{"compound": "V5WSi2", "space_group": "P-4m2, no. 115", "method": "r2SCAN", "density [g/cm³]": 7.82, "energy above competing phases [meV/atom]": 2, "cohesive energy [eV/atom]": 5.56, "states at Fermi level [per eV per atom]": 1.13}
{"compound": "C", "space_group": "Fd-3m", "method": "r2SCAN+rVV10", "density [g/cm³]": 3.54, "energy above competing phases [meV/atom]": 72, "cohesive energy [eV/atom]": 7.64, "observed": "density = 3.52 g/cm³ (diamond, CVD), cohesive energy = 713 kJ/mol, or 7.39 eV per atom (diamond, heat of vaporisation)"}
{"compound": "NdThSbS", "space_group": "R3m, no. 160", "method": "r2SCAN", "density [g/cm³]": 7.88, "energy above competing phases [meV/atom]": 62, "states at Fermi level [per eV per atom]": 0.32}
{"compound": "InAlN2", "space_group": "Pna21", "method": "r2SCAN+rVV10", "density [g/cm³]": 5.57, "energy above competing phases [meV/atom]": 10, "cohesive energy [eV/atom]": 4.90}
{"compound": "(SF3)(BF4)", "space_group": "Pnma, no. 62", "method": "r2SCAN+rVV10", "density [g/cm³]": 2.64, "energy above competing phases [meV/atom]": -36, "cohesive energy [eV/atom]": 4.08}
{"compound": "Rb2Ga2O(AsO4)2", "space_group": "P-1, no. 2", "method": "r2SCAN", "density [g/cm³]": 4.00, "cohesive energy [eV/atom]": 4.38}
{"compound": "La3Lu5Pd4", "space_group": "Pm, no. 6", "method": "r2SCAN", "density [g/cm³]": 9.27, "energy above competing phases [meV/atom]": 32, "cohesive energy [eV/atom]": 4.76, "states at Fermi level [per eV per atom]": 0.73}
{"compound": "Si3As4O12", "space_group": "P1, no. 1", "method": "r2SCAN", "density [g/cm³]": 3.37, "energy above competing phases [meV/atom]": 33, "cohesive energy [eV/atom]": 5.17}
{"compound": "Eu2AgInAs2H2", "space_group": "P-4m2", "method": "r2SCAN", "density [g/cm³]": 7.41, "energy above competing phases [meV/atom]": 37, "cohesive energy [eV/atom]": 3.20}
{"compound": "Rb3Zn4As4Br", "space_group": "Amm2, no. 38", "method": "r2SCAN", "density [g/cm³]": 4.32, "energy above competing phases [meV/atom]": 54, "cohesive energy [eV/atom]": 2.39, "states at Fermi level [per eV per atom]": 0.09}
{"compound": "Y2TiS5", "space_group": "Pbam, no. 55", "method": "rev-vdW-DF2", "density [g/cm³]": 4.09, "energy above competing phases [meV/atom]": 51, "states at Fermi level [per eV per atom]": 0.05}
{"compound": "RaPtH3", "space_group": "C2/c, no. 15", "method": "r2SCAN+rVV10", "density [g/cm³]": 8.91, "energy above competing phases [meV/atom]": 34, "cohesive energy [eV/atom]": 3.55}
{"compound": "Er2Mo2O7", "space_group": "P1", "method": "r2SCAN+U", "density [g/cm³]": 7.83, "energy above competing phases [meV/atom]": 59}
{"compound": "Ag3PS4", "space_group": "I-42m, no. 121", "method": "r2SCAN+rVV10", "density [g/cm³]": 4.70, "cohesive energy [eV/atom]": 3.40}
{"compound": "NbGe2", "space_group": "Cmcm", "method": "r2SCAN", "density [g/cm³]": 7.87, "energy above competing phases [meV/atom]": 148, "cohesive energy [eV/atom]": 4.91, "states at Fermi level [per eV per atom]": 0.51, "observed": "NbGe2 (CrSi2 type, P6222): density = 8.2 g/cm³ (x-ray density)"}
{"compound": "PdSi6As2", "space_group": "R-3m", "method": "r2SCAN", "density [g/cm³]": 3.88, "energy above competing phases [meV/atom]": 119, "cohesive energy [eV/atom]": 4.25, "states at Fermi level [per eV per atom]": 0.22}